{"formula": "Mn3OF5", "sg": "C2/m", "xc": "HSE06 hybrid DFT", "theoretical bandgap energy [eV]": 1.51}
{"formula": "In2PbBr2Cl2", "sg": "C2/m", "xc": "r²SCAN+rVV10", "theoretical bandgap energy [eV]": 1.89}